Simulation summary

crystal & symmetry & lab value & functional & result \\
\hline
Al4 Dy3 & P-4m2 & - & r2SCAN meta-GGA & crystal density 5.88 g/cm³; decomposition energy ΔEd (compound minus competing phases) 209 meV per atom; D(EF) 0.68 per eV per atom \\
Nb1 Sb1 Ti2 & P4/mmm & - & r2SCAN meta-GGA & crystal density 7.11 g/cm³; decomposition energy ΔEd (compound minus competing phases) 22 meV per atom; atomisation energy per atom 4.98 eV atom⁻¹; D(EF) 0.70 per eV per atom \\
N3 Sc1 Ti2 & Immm & - & r2SCAN meta-GGA & crystal density 5.05 g/cm³; decomposition energy ΔEd (compound minus competing phases) 18 meV per atom; atomisation energy per atom 6.63 eV atom⁻¹; D(EF) 0.34 per eV per atom \\
Mn1 S6 Ti2 & P-3m1 & - & r2SCAN meta-GGA & crystal density 3.18 g/cm³; decomposition energy ΔEd (compound minus competing phases) 1 meV per atom; atomisation energy per atom 4.61 eV atom⁻¹ \\
Se2 Zn1 & P-421m & - & r²SCAN+rVV10 & crystal density 5.14 g/cm³; decomposition energy ΔEd (compound minus competing phases) 100 meV per atom; atomisation energy per atom 2.81 eV atom⁻¹ \\
Ge2 Y3 & P4/mbm & - & optB86b-vdW & crystal density 5.70 g/cm³; decomposition energy ΔEd (compound minus competing phases) 60 meV per atom; D(EF) 0.92 per eV per atom \\
Ge1 Tm1 Zn1 & P63/mmc & - & r2SCAN meta-GGA & crystal density 8.80 g/cm³; decomposition energy ΔEd (compound minus competing phases) -56 meV per atom; D(EF) 0.14 per eV per atom \\
Al4 Rh1 Sr1 & Pmma & - & r²SCAN+rVV10 & crystal density 4.22 g/cm³; decomposition energy ΔEd (compound minus competing phases) 8 meV per atom; atomisation energy per atom 4.38 eV atom⁻¹; D(EF) 0.28 per eV per atom \\
Al1 In1 O3 & R-3 & - & r2SCAN meta-GGA & crystal density 6.00 g/cm³; decomposition energy ΔEd (compound minus competing phases) 60 meV per atom; atomisation energy per atom 5.42 eV atom⁻¹ \\
Al1 Au1 La1 & Pnma & - & r2SCAN meta-GGA & crystal density 8.67 g/cm³; decomposition energy ΔEd (compound minus competing phases) 23 meV per atom; atomisation energy per atom 4.44 eV atom⁻¹; D(EF) 0.81 per eV per atom \\
Al4 As1 Fe9 La6 & I4/mcm & - & r2SCAN meta-GGA & crystal density 6.22 g/cm³; decomposition energy ΔEd (compound minus competing phases) 53 meV per atom; atomisation energy per atom 4.46 eV atom⁻¹; D(EF) 0.80 per eV per atom \\
AgInSnS4 & Imma & AgInSnS4 (spinel, Fd-3m): density 4.923 g/cm³ (X-ray density) & r2SCAN meta-GGA & crystal density 4.92 g/cm³; decomposition energy ΔEd (compound minus competing phases) -22 meV per atom; atomisation energy per atom 3.45 eV atom⁻¹ \\
Bi2 Sr1 Zn1 & I4/mmm & - & r²SCAN+rVV10 & crystal density 8.10 g/cm³; decomposition energy ΔEd (compound minus competing phases) 18 meV per atom; atomisation energy per atom 2.72 eV atom⁻¹; D(EF) 0.16 per eV per atom \\
SrPtSi & P213 & - & r²SCAN+rVV10 & crystal density 7.56 g/cm³; decomposition energy ΔEd (compound minus competing phases) -151 meV per atom; atomisation energy per atom 5.37 eV atom⁻¹; D(EF) 0.17 per eV per atom \\
Ho1 In1 Mg1 & P-62m & - & r²SCAN+rVV10 & crystal density 6.83 g/cm³; decomposition energy ΔEd (compound minus competing phases) -91 meV per atom; D(EF) 0.13 per eV per atom \\
Ag1 Ca2 Ga1 Te4 & I-42m & - & r²SCAN+rVV10 & crystal density 4.35 g/cm³; decomposition energy ΔEd (compound minus competing phases) 229 meV per atom; atomisation energy per atom 3.47 eV atom⁻¹ \\
Ga2 Sr1 & P6/mmm & - & r2SCAN meta-GGA & crystal density 4.90 g/cm³; decomposition energy ΔEd (compound minus competing phases) -55 meV per atom; atomisation energy per atom 3.09 eV atom⁻¹; D(EF) 0.38 per eV per atom \\
B4 Sc1 Ta1 & Immm & - & r2SCAN meta-GGA & crystal density 7.96 g/cm³; decomposition energy ΔEd (compound minus competing phases) -23 meV per atom; atomisation energy per atom 7.07 eV atom⁻¹; D(EF) 0.11 per eV per atom \\
O7 Sc2 Ti2 & C2/m & - & r²SCAN+rVV10 & crystal density 3.46 g/cm³; decomposition energy ΔEd (compound minus competing phases) 25 meV per atom; atomisation energy per atom 7.07 eV atom⁻¹ \\
F6 Mg1 Pd1 & Fm-3m & F6 Mg1 Pd1 (LiSbF6 type, R-3): density 4.21 g/cm³ (X-ray) & r2SCAN meta-GGA & crystal density 3.49 g/cm³; decomposition energy ΔEd (compound minus competing phases) 52 meV per atom; atomisation energy per atom 3.69 eV atom⁻¹ \\
N5 Ti8 & R-3m & - & r2SCAN meta-GGA & crystal density 5.04 g/cm³; decomposition energy ΔEd (compound minus competing phases) 25 meV per atom; atomisation energy per atom 6.32 eV atom⁻¹; D(EF) 0.61 per eV per atom \\
La1 Pd4 Sn12 & Im-3 & - & DFT (PBEsol) & crystal density 8.02 g/cm³; decomposition energy ΔEd (compound minus competing phases) 45 meV per atom; D(EF) 0.47 per eV per atom \\
Sc1 Se3 Y1 & Cmcm & - & r²SCAN+rVV10 & crystal density 5.26 g/cm³; decomposition energy ΔEd (compound minus competing phases) 2 meV per atom; atomisation energy per atom 5.41 eV atom⁻¹ \\
As1 K1 O3 & P-1 & - & r2SCAN meta-GGA & crystal density 3.06 g/cm³; decomposition energy ΔEd (compound minus competing phases) -20 meV per atom; atomisation energy per atom 4.12 eV atom⁻¹ \\